DFT results

At the HLE17 level, CsRbHgGeSe4 (I-4) shows an average electron effective mass of 0.56 m_e.
According to vdW-DF3-opt1, C2F4 (P2_1/c) (P = 1 GPa) has a volume per atom of 11.2 Å3/atom.
At the GW (G0W0@r2SCAN) level, In2Ga4PAs5 (Pmm2) (-3.6% uniaxial strain along [001], other dimensions held) shows a theoretical direct band gap of 1.332 eV.
At the rev-vdW-DF2 level, Y3Zn2Al (P4/mmm) (remark: doubtful: it includes the strain energy of another functional's geometry) shows a heat of formation of -0.42 eV/atom.
At the r2SCAN+D3(BJ) level, AuAlSe2 (I-42d) shows an average electron effective mass of 0.10 m_e.
At the r2SCAN level, Na2PbI4 (Cmmm) shows a total (electronic + ionic) dielectric constant of 10.3.
At the SCAN level, NaIrTe2 (P6_3/mmc) (remark: doubtful: it includes the strain energy of another functional's geometry) shows a heat of formation of -0.56 eV/atom.
At the HSE06 level, Sr2AgAuO4 (C2/m) (biaxially strained by +0.5% in the (100) plane) shows a volume per atom of 15.8 Å3/atom.
According to MACE-MPA-0+D3(BJ) (machine-learned potential), CsLiCdS2 (I-4m2) (remark: without LO-TO splitting) has a highest Γ-point phonon frequency of 342 cm^-1.
At the LDA level, Ti3InN (Pm-3m) (biaxially strained by -1% in the (001) plane) shows a volume per atom of 13.9 Å3/atom.
At the PBEsol on HSE06 bands + spin-orbit coupling level, B3 BeS (-1% uniaxial deformation along [001]) shows a μn (directional avg., T = 300 K) of 572.9 cm²/(V s), an electron mobility along the stress direction at room temperature of 289.2 cm²/(V s), an electron mobility μe at room temperature averaged over directions normal to the stress axis of 714.7 cm²/(V s), an orientation-averaged mobility of holes at room temperature of 161.3 cm²/(V s), a 300 K mobility of holes in the loading direction of 160.4 cm²/(V s) and an average hole mobility perpendicular to the stress at room temperature of 161.8 cm²/(V s).
According to HSE06, Ba4Zn2SbAsBi2 (Cm) has a theoretical direct band gap of 0.665 eV.
According to r2SCAN, Ba2AgAs (R-3m) (remark: without LO-TO splitting) has a highest Γ-point phonon frequency of 129 cm^-1.
According to LDA, Sn2Pb2SeTe3 (R3m) (remark: doubtful: it includes the strain energy of another functional's geometry) has a heat of formation of -0.38 eV/atom.
According to HSE06, Cs2Na2Mg4As3P (I4mm) (remark: doubtful: it includes the strain energy of another functional's geometry) has a mixing enthalpy with respect to P4mm CsNaMg2P2 and P4mm CsNaMg2As2 of 6.097 meV per atom.
At the WC level, HYSe2 (R3m) (remark: doubtful: it includes the strain energy of another functional's geometry) shows a heat of formation of -0.80 eV/atom.